First-principles data

| Compound | Space group | System | Method | Remark | Result |
|---|---|---|---|---|---|
| diamond-cubic Ge | - | substitutional iridium, in its lowest form at each charge | DD-r²SCAN | the spin is unsure | algebraically smallest eigenvalue of Pij, the elastic dipole tensor, in the -1 charge state with EF at the valence-band edge (positive if the crystal expands) -6.8 eV; intermediate principal double-force moment of the defect (elastic dipole, positive = expansive), charge -1, Fermi level at the top of the valence band -5.4 eV; elastic dipole tensor, max. principal value (q = -1, EF at VBM, > 0 for expansion) 8.4 eV |
| a free-standing (110) film of 10 cation layers cut from rock salt (Fm-3m) GaN | - | 2×2 cell, with 5 H2O taken up on each face per 50 Å² cell | r²SCAN+rVV10 | not checked against measurements | energy relative to bulk wurtzite (P63mc) and isolated H₂O at 0 K 497.5 meV per cation; polymorph energy of the parent crystal versus bulk wurtzite (P63mc) 867.8 meV per cation |
| Li+Ta co-substituted AlN in the zinc blende structure (cation site fractions: Li 12.5%, Ta 12.5%) | - | stress-free, one quasi-random Al36Li6Ta6N48 cell | r²SCAN+rVV10 | - | effective coordination number of Al 3.9; d_mean(Al), bond length 1.890 Å; effective coordination number of Ta 3.9; d_mean(Ta), bond length 1.935 Å; effective coordination number of Li 3.7; d_mean(Li), bond length 2.040 Å |
| ordered Hf₀.₅Zr₀.₅O₂ | #7 | chromium dopant on a hafnium site, polar orthorhombic phase, Hf and Zr in alternate (001) planes, charge -1, spin 3/2, about C1 symmetry, nucleus: O with 1 Cr at 2.10 Å, 2 Zr at 2.13 to 2.30 Å and 1 Hf at 2.24 Å, 2.1 Å from the atom with the most spin | DD-PBE0 on HSE06 geometries | the sign means little, as η is near 1 | electric quadrupole interaction constant eQV_zz/h of O-17 1.18 MHz |
| EtOH adsorbed on bare α-Al2O3(1-102) | - | coverage 0.82 per nm², intact | RPBE-D3//r²SCAN+rVV10 | - | adsorption energy E_ads (negative = exothermic) -1.66 eV |
| AlBr2I adsorbed on Al-terminated D023-ZrAl3(110) | - | - | rev-vdW-DF2 | - | shortest Al-Zr distance (adsorbate Al, surface Zr) 2.79 Å; d_min(Al_ads-Al_surf) 2.83 Å; shortest Br-Al distance (adsorbate Br, surface Al) 2.52 Å; shortest I-Al distance (adsorbate I, surface Al) 2.92 Å; longest aluminum-bromine bond length in the adsorbate 2.62 Å; adsorbate Al–I bond length 2.71 Å |
| 5-atom Zn cluster on bare distorted cubic TaN(100) | - | lowest form found, unreacted with the surface | RPBE | the same calculation in r2SCAN+rVV10 missed its lab check; a larger cell may hold a lower, longer shape; a soft, vacancy-free slab, unlike the real crystal | energy gain per atom on clustering of isolated adatoms (positive if clustering is favorable) 0.27 eV; energy to remove one atom from the cluster as an isolated adatom 0.40 eV; formation energy per atom relative to the bulk metal 0.32 eV; average energy per atom needed to remove all atoms of the cluster from the surface to vacuum as free atoms 0.42 eV; splitting energy into 3-atom + 2-atom adsorbed clusters 0.56 eV |
| amorphous SiO₂ with 1.4 free OH per nm² | - | reaction Si(CH3COO)* + CH3COOH(g) → Si(CH3COO)2* + H* (on O) at a top Si atom (originally bonded to 4 O), 1.45 nm² cell | RPBE//r²SCAN+rVV10 | not checked against measurements; a state may be metastable; another Si also takes a fifth neighbour, which the equation doesn't show; one patch of a glass that a learned potential made; the site is in a strained three-membered ring; the surface is metastable, as it has a lower form | ligand uptake energy (negative = exothermic) 0.12 eV |